DFT results

Formula	Space group	Functional	Result
CoNi₄	No. 166	r2SCAN	first-neighbor distance r(Co–Co) 2.46 Å; first-neighbor distance r(Ni–Ni) 2.46 Å
Na₂CeYS₄	No. 10	r2SCAN	cell volume per atom 23.8 Å^3/atom
YMg₂Sn₂	No. 123	r2SCAN	average QTAIM charge of Y 1.63 e; average QTAIM charge of Mg 1.37 e; average QTAIM charge of Sn -2.18 e
Ti₂TaNi₂Al₅	No. 127	r2SCAN	unscreened free-carrier plasma energy ħω_p 2.74 eV; lowest-energy plasmon 17.42 eV; −ε′/ε″ (633 nm) 0.09; opaque-surface solar absorptance α_sol 43 %; light transmittance τv of a 10 nm layer 26 %; hyperbolic bandwidth 0.00 eV